First-principles data

Fm-3m ScSb(100) on Fm-3m CrN(100); r2SCAN+rVV10 (remark: this method failed a lab check: work of separation); work of interfacial separation: 1.47 J/m²
film of cubic FeNi3(111) on hexagonal Al5C3N(0001); r2SCAN+rVV10 with HSE06 band edges (remark: this method failed a lab check: a barrier's change between two metals on one substrate); Schottky barrier height for electrons: 0.66 eV; Schottky barrier height for holes: 1.64 eV
crystalline MoVN2/hafnium silicate gate stack; r2SCAN with HSE06 band edges (remark: a learned potential made the glass; doubtful); Schottky barrier height for holes: 4.317 eV
IrGa/N-terminated diamond(100) interface; r2SCAN with HSE06 band edges (remark: this method failed its lab check); Schottky barrier height for electrons: 3.33 eV; Schottky barrier height for holes: 1.97 eV
orthorhombic calcium zirconate (100) on top of fcc rhodium(100); r2SCAN+rVV10 (remark: an idealized interface; this method failed its lab check); inverse interfacial capacitance density including ionic relaxation: -0.2 m²/F; static EOT adder with relaxed ions: -0.1 angstrom
Sc3CoC4/β-Ga2O3(001) interface; r2SCAN with HSE06 band edges (remark: this method failed its lab check); Schottky barrier height for electrons: 0.01 eV; Schottky barrier height for holes: 4.17 eV
rhombohedral RbTbS2(0001) on top of hexagonal molybdenum disulfide (0001); r2SCAN+rVV10; work of interfacial separation: 0.26 J/m²; shortest interatomic distance across the interface: 3.46 angstrom; dipole-induced potential shift at the interface: -2.38 eV
AuZn/beryllium telluride (001) interface; DFT (r2SCAN); interfacial energy: 0.61 J/m²
Pmmn Cu3Sn(100) on P-421m AgYTe2(100); r2SCAN+rVV10 (remark: this method failed a lab check: work of separation); work of interfacial separation: 0.86 J/m²
cubic ruthenium aluminide (111) on top of β-BaB2O4(11-20); r2SCAN+rVV10; shortest interatomic distance across the interface: 2.06 angstrom; dipole-induced potential shift at the interface: 2.37 eV
In0.875Ga0.125As0.125P0.875/In0.8125Ga0.1875As0.75P0.25 interface on InP(001); HSE06+SOC; conduction band step from In0.875Ga0.125As0.125P0.875 to In0.8125Ga0.1875As0.75P0.25: -0.270 eV; valence band step from In0.8125Ga0.1875As0.75P0.25 to In0.875Ga0.125As0.125P0.875: -0.301 eV; calculated Eg(In0.875Ga0.125As0.125P0.875): 1.239 eV; calculated Eg(In0.8125Ga0.1875As0.75P0.25): 0.668 eV
titanium disilicide (111) (Fddd) on top of hexagonal molybdenum diselenide (0001); r2SCAN+rVV10; shortest interatomic distance across the interface: 2.92 angstrom; dipole-induced potential shift at the interface: -0.01 eV
cubic silver bromide (100) on top of tetragonal silver aluminum sulfide (101); r2SCAN+rVV10; work of interfacial separation: 0.63 J/m²; shortest interatomic distance across the interface: 2.41 angstrom; dipole-induced potential shift at the interface: -1.03 eV
Fd-3m La2Sn2O7(100) on Fm-3m MnSe(100); r2SCAN+rVV10 with HSE06 band edges; valence band step from MnSe to La2Sn2O7: -3.73 eV; conduction band step from MnSe to La2Sn2O7: -1.49 eV
cubic MgAg(110) on top of titanium dioxide (101) (I4_1/amd); r2SCAN+rVV10 (remark: this method failed a lab check: work of separation); work of interfacial separation: 1.30 J/m²
Fm-3m Ba2MgWO6(110) on Immm CsS(011); r2SCAN+rVV10 with HSE06 band edges; valence band step from CsS to Ba2MgWO6: -2.40 eV; conduction band step from CsS to Ba2MgWO6: -0.81 eV
Hf0.5Si0.5O1.71N0.19 on top of 4H-SiC; r2SCAN with hybrid band edges (remark: a learned potential made the glass); valence band step from Hf0.5Si0.5O1.71N0.19 to 4H-SiC: 1.919 eV
β-In0.25Al0.75GaO3/β-Ga1.75Al0.25O3 interface on β-Al0.25In0.25Ga1.5O3(−201); a dielectric-dependent hybrid+SOC (remark: this method failed a lab check: barrier for holes); valence band step from β-Ga1.75Al0.25O3 to β-In0.25Al0.75GaO3: 0.069 eV
cubic scandium trialuminide (111) on top of hexagonal boron nitride (0001); r2SCAN+rVV10; shortest interatomic distance across the interface: 3.67 angstrom; dipole-induced potential shift at the interface: 0.49 eV
monoclinic niobium pentoxide (100) on top of fcc platinum(111); r2SCAN+rVV10 (remark: an idealized interface; this method failed its lab check); inverse interface capacitance (electronic response only): -1.9 m²/F; clamped-ion equivalent oxide thickness change ΔEOT: -0.7 angstrom
Pm-3m NdCd(100) on Cmc21 Sr2Nb2O7(010); r2SCAN+rVV10 with HSE06 band edges (remark: this method failed a lab check: a barrier's change between two metals on one substrate; 4f levels left out); Schottky barrier height for electrons: -0.13 eV; Schottky barrier height for holes: 4.18 eV
Si0.9Zr0.1O1.22N0.52 on top of 4H-SiC; DFT (r2SCAN) (remark: a learned potential made the glass); insulator density: 2.678 g/cm3; electronic dielectric constant of the gate insulator: 2.774
film of tetragonal tungsten disilicide (110) on tetragonal tellurium dioxide (110); r2SCAN+rVV10 with HSE06 band edges (remark: this method failed a lab check: a barrier's change between two metals on one substrate); Schottky barrier height for electrons: 2.07 eV; Schottky barrier height for holes: 2.05 eV
largely disordered Pt3La on amorphous Al2O3 with 4.5 O/nm² between them; DFT (r2SCAN) (remark: a learned potential made the glass; this method failed its lab check); effective work function: 4.651 eV